According to transition-state theory on HSE06-D3(BJ)//r2SCAN+rVV10, the reaction O-H* + HfCpCl3 → O-Hf(C5H5)Cl2* + HCl (HfCpCl3 = trichloro(cyclopentadienyl)hafnium) on amorphous SiO2 with 4.1 OH per 100 Å² of surface (1.45 nm² cell, gas at 10 Pa) (remark: r2SCAN+rVV10 missed its lab check on sticking probabilities; a lower path may exist; one patch of a glass that a learned potential made; the slab has a lower form) has a log10 of the net rate per site in s⁻¹, ignoring competing reactions (150 °C) of 3.8, a log10 of the net rate per site in s⁻¹, ignoring competing reactions (250 °C) of 2.7, a log10 of the net rate per site in s⁻¹, ignoring competing reactions (350 °C) of 1.9 and a log10 of the net rate per site in s⁻¹, ignoring competing reactions (450 °C) of 1.4.
At the transition-state theory on optB88-vdW//r2SCAN+rVV10 level, the reaction [C5H6O2]H* + Ru(EtCp)2 → [C5H6O2]Ru(EtCp)* + EtCpH (Ru(EtCp)2 = bis(ethylcyclopentadienyl)ruthenium) at a full inhibitor layer of acetylacetone (enol) (bound by Hacac → C5H7O2* + ½ H2; 2.5 per nm²) on clean (0001) facet of Ru (1.57 nm² cell, gas at 10 Pa) (remark: not checked against measurements; the product can fall back, so it assumes a further step that takes 1 s; with estimated vibrations) shows a log10 of the net rate per site in s⁻¹, ignoring competing reactions (150 °C) of -17.1, a log10 of the net rate per site in s⁻¹, ignoring competing reactions (250 °C) of -16.3 and a log10 of the net rate per site in s⁻¹, ignoring competing reactions (350 °C) of -14.3.
According to transition-state theory on optB88-vdW//r2SCAN+rVV10, the reaction TaCl5 → TaCl4* + Cl* at a full inhibitor layer of (dimethylamino)trimethylsilane (bound by SiMe3(NMe2) → SiC5H14N* + ½ H2; 2.0 per nm²), less one molecule per cell, on clean (110) facet of W (1.48 nm² cell, gas at 10 Pa) (remark: not checked against measurements; the product can fall back, so it assumes a further step that takes 1 s; with estimated vibrations) has a log10 of the net rate per site in s⁻¹, ignoring competing reactions (250 °C) of 2.9, a log10 of the net rate per site in s⁻¹, ignoring competing reactions (400 °C) of 2.3 and a log10 of the net rate per site in s⁻¹, ignoring competing reactions (550 °C) of 1.9.
At the transition-state theory on rev-vdW-DF2//r2SCAN+rVV10 level, the reaction N-H* + MoO2Br2 → N-MoO2Br* + HBr at a full inhibitor layer of acetylacetone (enol) (bound by Hacac + NH2* → C5H7O2* + NH3; 3.4 per nm²), less one molecule per cell, on a-Si3N4 with 4.3 NH2/nm² and 4.3 NH/nm² (1.16 nm² cell, gas at 10 Pa) (remark: not checked against measurements; from a constrained structure, not a true saddle; its edge-sharing tetrahedra may be unusually reactive; one patch of a glass that a learned potential made; the products lie above the transition state; the slab has a lower form; with estimated vibrations) shows a log10 of the net rate per site in s⁻¹, ignoring competing reactions (250 °C) of -4.2, a log10 of the net rate per site in s⁻¹, ignoring competing reactions (400 °C) of -3.3 and a log10 of the net rate per site in s⁻¹, ignoring competing reactions (550 °C) of -2.7.